DFT results

HSE06+D3(BJ) predicts that trigonal SnHf2Se4Te2 in P3m1 (remark: doubtful: it includes the strain energy of another functional's geometry) has an E_form of -0.99 eV/atom.
DFT (PBEsol) predicts that monoclinic InKS in P21/m has an E_form of -0.72 eV/atom.
HSE06+D3(BJ) gives triclinic WOCl4 in P-1 an E_form of -1.22 eV/atom. Measurements on WOCl4 (I4) find a formation enthalpy of -671.11 kJ/mol (single crystal, 298.15 K, solution calorimetry).
DFT (PBEsol) predicts that orthorhombic Ru3NbTa in Cmcm has an E_form of -0.15 eV/atom.
RPA@r²SCAN gives HfV2Rh9 in P-3m1 an E_form of -0.52 eV/atom.
vdW-DF3-opt1 gives trigonal NbV2Zr3N6 in P3m1 (remark: doubtful: it includes the strain energy of another functional's geometry) an E_form of -1.59 eV/atom.
DFT (PBEsol) gives tetragonal CuPtNb2 in I4/mmm an E_form of -0.29 eV/atom.
HSE06 hybrid DFT gives tetragonal AlRh2W in P4/mmm (remark: doubtful: it includes the strain energy of another functional's geometry) an E_form of -0.76 eV/atom.